{"formula": "reaction WO₂Cl₂* → WO₂Cl* + Cl* on Si-terminated tetragonal WSi₂(112) precovered with 4.0 N(CH₃)₂ per nm²", "case": "supercell area of 1.24 nm²", "xc": "optB88-vdW//rev-vdW-DF2", "remark": "the same calculation in rev-vdW-DF2 missed its lab check on clean surfaces' barriers; the saddle has no imaginary mode on a rigid slab; the surface itself rearranges; the layer rearranges into a higher form than its reference, and a lower one may exist; any barrier to entering the layer is left out", "energy of the transition state relative to the gas-phase reactant [eV]": -0.82}
{"formula": "reaction Rh(EtCp)(cod)* → Rh(cyclo[CH2CH2CHCHCH2CHCHCH])(EtCp)* + H* on Rh(211) precovered with 1.1 (EtCp) per nm²", "case": "1.78 nm² cell, cod: 1,5-cyclooctadiene", "xc": "rev-vdW-DF2", "remark": "this method missed its lab check on clean surfaces' barriers", "energy of the transition state relative to the gas-phase reactant [eV]": -1.84, "energy of the transition state less that on the clean surface, both relative to the gas [eV]": 0.91}
{"formula": "SiH₃CH₃* → SiH₂CH₃* + H* on Si-terminated C54-TiSi₂(111) with 8.8 Br/nm² preadsorbed", "case": "supercell area of 1.36 nm²", "xc": "rev-vdW-DF2", "remark": "this method missed its lab check on clean surfaces' barriers; the layer has a lower arrangement that the search missed; the surface itself rearranges; the search may have missed a lower arrangement of the layer; may include a further rebuilding of the surface; the layer is metastable", "energy of the transition state relative to the gas-phase reactant [eV]": 0.70}
{"formula": "the reaction Ni(PF3)4* → Ni(PF3)3* + PF3* on Al-terminated Ni2Al3(10-11)", "xc": "RPBE//rev-vdW-DF2", "remark": "only an estimate, as no saddle converged", "energy of the transition state relative to the gas-phase reactant [eV]": 1.66}
{"formula": "reaction Cu(hfac)2* → Cu(CF3C(O)CC(CF3)O)(hfac)* + H* on Al/Cu-terminated θ-CuAl2(101)", "case": "hfac: hexafluoroacetylacetonate", "xc": "r²SCAN+rVV10//rev-vdW-DF2", "remark": "the same calculation in rev-vdW-DF2 missed its lab check; the surface itself rearranges; the barrier may be far too high, as the path may not begin at the reactant's lowest pose; it probably has a faster way to split", "energy of the transition state relative to the gas-phase reactant [eV]": -2.36}
{"formula": "reaction Si2Cl6* → 2 SiCl3* on Ni/Si-terminated NiSi(111) precovered with 0.6 iPr-dad per nm²", "case": "1.54 nm² cell, iPr-dad: 1,4-diisopropyl-1,4-diazabutadiene", "xc": "RPBE//rev-vdW-DF2", "remark": "only an estimate, as no saddle converged", "energy of the transition state relative to the gas-phase reactant [eV]": 1.42}
{"formula": "the reaction HI* → H* + I* on Ir(111) precovered with 2.5 Me-amd per nm²", "case": "1.61 nm² cell, Me-amd: N,N'-dimethylacetamidinate", "xc": "RPBE//rev-vdW-DF2", "remark": "any barrier to entering the layer is left out; the saddle is mainly another motion than the bond's breaking", "energy of the transition state relative to the gas-phase reactant [eV]": 0.24}
{"formula": "the reaction SiH2I2* → SiH2I* + I* on Si-terminated NiSi2(111) precovered with 7.8 Cl per nm²", "case": "1.15 nm² cell", "xc": "RPBE//rev-vdW-DF2", "remark": "the barrier may be too high, as the path starts above the reactants' lowest state; the surface itself rearranges; the layer rearranges into a higher form than its reference, and a lower one may exist", "energy of the transition state relative to the gas-phase reactant [eV]": 4.37, "energy of the transition state less that on the clean surface, both relative to the gas [eV]": 3.71}